{"compound": "C3HAg2N3O3", "space_group": "No. 15", "method": "r2SCAN+rVV10", "electron effective mass at 2° from the c axis [m₀]": 0.82, "electron effective mass at 2° from the normal to the bc plane [m₀]": 7.2, "electron effective mass along b [m₀]": 15}
{"compound": "SnPbNa2F6", "space_group": "No. 146", "method": "r2SCAN + spin-orbit coupling", "r2SCAN+SOC band gap [eV]": 3.86}